First-principles data

HSE06 run on alpha-quartz SiO2 (P3221), As on Si's site next to a vacancy of Si (remark: As_Si–v_Si(-3) may not be converged) finished: net spin moment (charge -3) = 0 μB
HSE06 run on 4H-SiC (P63mc, no. 186), Vac(Si)–O(i) pair (remark: v_Si–O_i(0) can rearrange into a lower defect; v_Si–O_i can rearrange into a lower defect; another spin is within 0.1 eV) finished: net spin moment (charge 0) = 0 μB
HSE06 run on beta-Ga2O3 (C2/m), Al on Ga's site next to interstitial Ga finished: net spin moment (charge +3) = 0 μB, net spin moment (charge +1) = 0 μB
HSE06 run on tetragonal SrTiO3, H(i) center (remark: sensitive to the host's soft mode; the perfect host can distort, which the reference lacks) finished: net spin moment (charge +1) = 0 μB
HSE06 run on cubic BN, Be(B)–Vac(B) pair (remark: Be_B–v_B can rearrange into a lower defect; another spin is within 0.1 eV) finished: net spin moment (charge 0) = 2 μB
HSE06 run on m-ZrO2, F(O)–La(Zr) pair finished: net spin moment (charge +1) = 1 μB, net spin moment (charge 0) = 0 μB
HSE06 run on α-Al2O3, La(Al)–H(i) pair (remark: the host may rearrange around La_Al–H_i(+3)) finished: net spin moment (charge +3) = 2 μB
HSE06 run on InP, Be(In)–N(P) pair finished: net spin moment (charge +2) = 1 μB, net spin moment (charge -1) = 0 μB
HSE06 run on ZnTe, Vac(Zn) center (remark: another spin is within 0.1 eV) finished: net spin moment (charge 0) = 0 μB
HSE06 run on monoclinic HfO2 (P21/c, no. 14), Sn(Hf) center finished: net spin moment (charge +1) = 1 μB, net spin moment (charge 0) = 0 μB, net spin moment (charge -2) = 0 μB
HSE06 run on cuprite (Cu2O), Vac(Cu)–H(i) pair finished: net spin moment (charge 0) = 0 μB
HSE06 run on Si, C(i)–N(i) pair finished: net spin moment (charge 0) = 1 μB, net spin moment (charge -1) = 0 μB
HSE06 run on InGaZnO4 (P2/m, no. 10), Ga(Zn)–Sn(In) pair, ordered alloy finished: net spin moment (charge +2) = 0 μB
HSE06 run on C (Fd-3m, no. 227), Si(C)–C(i) pair finished: net spin moment (charge +1) = 1 μB, net spin moment (charge 0) = 0 μB, net spin moment (charge -2) = 0 μB
HSE06 run on Ge, Sn(Ge)–Vac(Ge) pair finished: net spin moment (charge -1) = 1 μB, net spin moment (charge -2) = 0 μB
HSE06 run on 2H-WS2 (P63/mmc), Nb on W's site finished: net spin moment (charge -1) = 0 μB